amorphous SiO₂ with 4.1 OH groups/nm², Cl atom (in ClSi; bonded to Si) of the adsorbed product of the step O-H* + (O)2SiCl2* → (O)3SiCl* + HCl (earlier: SiCl4 binds at O-H and loses Cl as HCl, then the grafted group loses Cl as HCl to another O-H), coverage 0.69 per nm²; r2SCAN+rVV10 (remark: one small patch, and a learned potential made the glass; the surface is metastable, as it has a lower form; the product may have lower forms); chlorine–silicon bond length: 2.03 Å; height above the topmost non-hydrogen atom of the adsorbate-free surface: 1.6 Å
antipolar orthorhombic Pbca HfO₂, clamped to the polar phase's (101) plane at +1% biaxial strain, in its own lowest orientation; DFT (r2SCAN) (remark: not checked against measurements); smallest pseudocubic lattice constant: 5.031 Å; median of the three pseudocubic lattice parameters: 5.080 Å; length of the longest pseudocubic cell edge: 5.254 Å
the gas-phase dissociation IrOF3 → IrF3 + O; CCSD(T)//ωB97X-D3(BJ) (remark: not checked against measurements; some of this molecule's thresholds have a large triples correction); D_0: 4.12 eV
the second transition state in the aqueous cleavage of the Si-O bond of Si(CH3)(OH)2-OSiH3 (a cluster model of a low-k organosilicate) by water (helped by H3PO4), 3 further explicit waters, etchant at 1 mol/L, associative path; at this point: Si-O breaks and 2 H transfers; ωB97M-V/SMD//B3LYP-D4; Wiberg bond index of the Si–O bond to the leaving group: 0.40; IAO atomic charge at the Si centre: 1.77 e; IAO charge on the leaving O: -0.91 e
reaction Ru(EtCp)2* → Ru(cyclo[C(CHCH3)CHCHCHCH])(EtCp)* + H* on Ru(0001) precovered with 5.0 O per nm², 1.59 nm² cell; optB88-vdW//rev-vdW-DF2 (remark: the same calculation in rev-vdW-DF2 missed its lab check on clean surfaces' barriers; the barrier may be too high, as the path starts above the reactants' lowest state; any barrier to entering the layer is left out); apparent activation energy relative to the gas-phase reactant: -0.67 eV
pristine (101) facet of anatase TiO₂, F atom (in C5HF6O2; bonded to C; one of 6 alike) of reacted hexafluoroacetylacetone (enol) (split into C5HF6O2 (on Ti) and H (on O)), coverage 0.86 per nm²; r2SCAN on r2SCAN+rVV10 geometries (remark: other products may be lower); initial-state Bader charge of F (no core hole): -0.66 e; Q_Bader of F (final state, incl. core-hole charge): 0.07 e; number of electrons gained by the adsorbate on core-hole formation from Bader analysis, which overestimates the charge transfer: 0.12; spread of initial-state F 1s binding-energy shifts over like sites (maximum minus minimum): 0.11 eV
a-Si₃N₄ with 4.3 NH₂/nm² and 4.3 NH/nm², reaction RuO4 → RuO4* (in which the surface's Si-N bond parts) at a full inhibitor layer of CF3COOH (bound by CF3COOH + NH2* → C2O2F3* + NH3; 3.4 per nm²), less one molecule per cell,, 1.16 nm² cell, gas at 10 Pa; transition-state theory on HSE06-D3(BJ)//r2SCAN+rVV10 (remark: not checked against measurements; a lower path may exist; a structure isn't fully relaxed; from a constrained structure, not a true saddle; its edge-sharing tetrahedra may be unusually reactive; one patch of a glass that a learned potential made; the final products' energy is unknown; the slab has a lower form; with estimated vibrations); log10 of the net turnover frequency in s⁻¹ at 150 °C, neglecting competing reactions: -42.4; log10 of the net turnover frequency in s⁻¹ at 250 °C, neglecting competing reactions: -34.1; log10 of the net turnover frequency in s⁻¹ at 350 °C, neglecting competing reactions: -28.5
P42/nmc-phase Hf₀.₅Zr₀.₅O₂ with 12.5% Nb cation substitution compensated by vacancies on 3.12% of the cation sites, stress-free, one quasi-random Zr14Hf13Nb4O64 cell; r2SCAN+rVV10 (remark: the tetragonal cell is distorted, and is tetragonal only on average); cell volume divided by the number of cation sites: 33.27 Å^3
amorphous 2:1:1 indium-gallium-zinc oxide, O atom (bonded to 2 In, 1 Ga and 1 Zn; 3.83 Å from the defect) at interstitial H (charge -1; as a hydroxyl; nearest metals In at 2.6 Å, In at 2.6 Å, Ga at 2.6 Å, In at 3.0 Å and In at 3.1 Å); HSE06 on r2SCAN geometries (remark: such values missed their lab check; a learned potential made the glass; it may ionize in a larger cell; metals trap two of the electrons, and in HSE06 such forms are almost never as stable as charge +1; includes a lasting rearrangement of the glass; the sign means little, as η is near 1); electric quadrupole coupling constant C_Q of the O-17 nucleus: 4.43 MHz
wurtzite AlN with Zn on 16.7% of the cation sites and Hf on 16.7% of the cation sites, (0001) film at -3% biaxial strain, one quasi-random Al32Zn8Hf8N48 cell; DFT-PBEsol (remark: not checked against measurements); static dielectric tensor component ε11 = ε22 at constant strain (3 ∥ c): 9.92; static dielectric constant parallel to c at constant strain, ε∥^S: 12.26
wurtzite GaN in P63mc, Fe on Ga's site next to a vacancy of N, charge +2, spin 2, about Cs symmetry; hybrid DFT (HSE06); spin population summed over all Fe atoms: 3.75 electrons; spin population summed over all Ga atoms: -0.08 electrons; spin population summed over all N atoms: 0.33 electrons
gas-phase reaction HfI(OMe)3 → HfI(OMe)2 + OMe; PBE0-D3(BJ) (remark: not checked against measurements); BDE at 298 K: 474.9 kJ mol⁻¹; reaction entropy at a temperature of 298 K and a pressure of 1 bar: 177 J/(mol K)